Calculated properties

Within optB88-vdW//rev-vdW-DF2, adsorbed CH3I on Al-terminated Ni2Al3(10-11) (remark: the same calculation in rev-vdW-DF2 missed its lab check) is found to have a binding energy to the surface (negative if bound) of -0.71 eV and a formation energy relative to CH4(g), HI(g) and H2(g) of -0.08 eV.

adsorbed Mo(CO)6 on Si-terminated Mo5Si3(110) was studied in r2SCAN+rVV10//rev-vdW-DF2 (remark: the same calculation in rev-vdW-DF2 missed its lab check), where its binding energy to the surface (negative if bound) equals -0.42 eV and its energy of formation from Mo(s), CH4(g), H2O(g) and H2(g) equals 12.74 eV.

SiMe2(NMe2)2 adsorbed on a free monolayer of WS2 (coverage 0.72 per nm², intact) was studied in rev-vdW-DF2//r2SCAN+rVV10 (remark: not checked against measurements), where its ΔE_ads (negative means binding) equals -0.51 eV.

Within RPBE-D3//r2SCAN+rVV10, Zr(NEtMe)4 adsorbed on hydroxylated wurtzite ZnO(0001), with 5.6 bridging OH per nm² (coverage 0.69 per nm², intact) (remark: not checked against measurements; partly dissociated, with a bond stretched by over 18%; the slab has an unscreened polarization field; a bond of the surface opens) is found to have a ΔE_ads (negative means binding) of -2.75 eV.

Within r2SCAN+rVV10//rev-vdW-DF2, Mo(N(CH3)2)4 on Mo(321) with 5.4 Al atoms per nm² preadsorbed (1.67 nm² cell) (remark: the same calculation in rev-vdW-DF2 missed its lab check on clean surfaces) is found to have a binding energy to the surface (negative if bound) of -3.03 eV.

H2O2 adsorbed on Ir(111) precovered with 1.9 (MeCp) per nm² (1.61 nm² cell) was studied in rev-vdW-DF2 (remark: this method missed its lab check on clean surfaces), where its binding energy to the surface (negative if bound) equals -0.70 eV.

Within optB88-vdW//rev-vdW-DF2, CoCp(CO)2 adsorbed on Si-terminated CoSi2(111) precovered with 8.1 H per nm² (1.49 nm² cell) (remark: the same calculation in rev-vdW-DF2 missed its lab check on clean surfaces; the layer has a lower arrangement that the search missed) is found to have a binding energy to the surface (negative if bound) of -1.61 eV.

Within rev-vdW-DF2//r2SCAN+rVV10, Ta(NMe2)5 adsorbed on bare Cu2O(111) (coverage 0.81 per nm², intact) (remark: not checked against measurements) is found to have a ΔE_ads (negative means binding) of -1.80 eV.